Simulation summary

According to GLLB-SC, tetragonal Pb3S2Se in I4/mmm has a theoretical E_g (direct) of 0.825 eV. According to DFT-r2SCAN, trigonal Ta2SSe3 in P3m1 has an electronic DOS in a window of about ±0.2 eV centered on the Fermi energy of 0.734 states/eV per atom.